Simulation summary

orthorhombic MnSeO₄ (space group Cmcm) | PBEsol+DMFT at 600 K | smaller of the magnetic-ion shares of the valence and conduction band edge states in DMFT, taken as 0 when no gap exists or a wide band sets it: 0.0 % | average long-lived magnetic moment of the Mn atoms from DMFT: 4.8 μ_B
tetragonal ZrSiTe (space group P4/nmm) | r²SCAN | crystallographic density Dx: 5.87 g/cm^3 | cohesive energy (E_coh): 5.11 eV per atom | DOS at EF: 0.23 per eV per atom [expt.: density = 6.309 g/cm³ (tetragonal, X-ray density from lattice parameters)]
MnMoO4 (space group I41/a) | r²SCAN+U | computed VBM–CBM gap: 2.36 eV
tetragonal Fe₂ThP₂ (space group I4/mmm) | r²SCAN | net magnetic moment μ: 0.00 Bohr magnetons per atom